Computed values

| compound | space group | method | remark | result |
|---|---|---|---|---|
| Ta3RhPt2 | P4/mmm | r2SCAN | - | C11 472 GPa; C12 133 GPa; C13 175 GPa; C33 460 GPa; C44 143 GPa; C66 39.2 GPa |
| orthorhombic Pr₂Cu₂O₅ | Pbam | r2SCAN | - | C44 62.0 GPa; C55 82.7 GPa; C66 80.2 GPa |
| orthorhombic Y₂GeP | Cmcm | r2SCAN | - | C11 163 GPa; C12 43.6 GPa; C13 67.7 GPa; C22 172 GPa; C23 29.4 GPa; C33 157 GPa |
| monoclinic SrRuO₃ | Cm | r2SCAN | elastically unstable | C44 -18.6 GPa; C55 26.1 GPa; C66 42.9 GPa; C15 -10.6 GPa; C25 7.5 GPa; C35 7.2 GPa |
| monoclinic KBN₂H₆ | P2₁ | r2SCAN+rVV10 | - | C44 13.9 GPa; C55 10.7 GPa; C66 13.2 GPa; C15 -0.3 GPa; C25 2.9 GPa; C35 2.5 GPa |
| monoclinic Zr₄CoNiP₂ | Pm | r2SCAN | - | C11 295 GPa; C12 102 GPa; C13 88.2 GPa; C22 258 GPa; C23 116 GPa; C33 236 GPa |
| LaMgCo2Ge2 | P4mm | r2SCAN | - | C11 166 GPa; C12 28.6 GPa; C13 54.1 GPa; C33 104 GPa; C44 30.0 GPa; C66 49.3 GPa |
| orthorhombic Cd₄TeSe₃ | Pmm2 | r2SCAN+rVV10 | - | C44 20.8 GPa; C55 20.7 GPa; C66 8.0 GPa |
| orthorhombic Mg₂NbN₃ | Cmc2₁ | r2SCAN | - | C44 74.3 GPa; C55 72.5 GPa; C66 53.0 GPa |
| MgTaSn | P4/nmm | r2SCAN | - | C11 129 GPa; C12 107 GPa; C13 40.9 GPa; C33 188 GPa; C44 30.3 GPa; C66 88.1 GPa |
| CrNbSe4 | P2/m | r2SCAN+rVV10 | - | C11 105 GPa; C12 20.4 GPa; C13 11.8 GPa; C22 101 GPa; C23 14.1 GPa; C33 41.5 GPa |
| MgMo6S8 | R-3 | r2SCAN | - | C15 8.2 GPa |